Simulation summary

- (10-14) facet of CoCl2, ligand transfer Cl* + Zn(C2H5)2 → C2H5* + ZnCl(C2H5), which hands C2H5 to a top Co atom (originally bonded to 5 Cl), 1.49 nm² cell: r2SCAN+rVV10 (remark: its electronic state is in doubt) new C–Co bond length in the product 1.98 Å